First-principles data

We ran r²SCAN on interstitial Fe in alpha-Al2O3 [R-3c] and found that its nearest-neighbour distance d_NN of Fe (neighbour: O), charge +4 is 1.86 Å, its nearest-neighbour distance d_NN of Fe (neighbour: O), charge +3 is 1.89 Å, its nearest-neighbour distance d_NN of Fe (neighbour: O), charge +2 is 1.95 Å, its nearest-neighbour distance d_NN of Fe (neighbour: O), charge 0 is 2.11 Å and its nearest-neighbour distance d_NN of Fe (neighbour: O), charge -2 is 2.12 Å.
We ran r²SCAN on Fe substituting for Ga in monoclinic gallia (on the 4i site with 6 O neighbours at a mean 2.00 Å) (remark: this charge state isn't settled) and found that its nearest-neighbour distance d_NN of Fe (neighbour: O), charge +1 is 1.85 Å and its Fe off-site displacement, q = +1 is 0.05 Å.
We ran r²SCAN on interstitial Fe in monoclinic HfO2 [P21/c] and found that its nearest-neighbour distance d_NN of Fe (neighbour: O), charge +4 is 1.80 Å, its nearest-neighbour distance d_NN of Fe (neighbour: O), charge +3 is 1.82 Å, its nearest-neighbour distance d_NN of Fe (neighbour: O), charge 0 is 1.97 Å, its nearest-neighbour distance d_NN of Fe (neighbour: O), charge -1 is 1.93 Å and its nearest-neighbour distance d_NN of Fe (neighbour: O), charge -2 is 1.92 Å.